DFT results

## TaW5N6 (space group C2/m)
MACE-MPA-0 (machine-learned potential) results
lowest optical-branch frequency at the BZ center (negative for an imaginary mode): 92.58 cm⁻¹

## MoTaSi2 (space group Pmm2), under 2.5 GPa pressure
r2SCAN+SOC results
electronic DOS in a window of about ±0.4 eV centered on the Fermi energy: 0.517 states/eV per atom

## SnSiO4 (space group C2/m)
HSE06@PBE results
calculated band gap E_g: 4.55 eV

## In5AsSb4 (space group Imm2)
SevenNet-0+D3(BJ) (machine-learned potential) results
bulk modulus: 43 GPa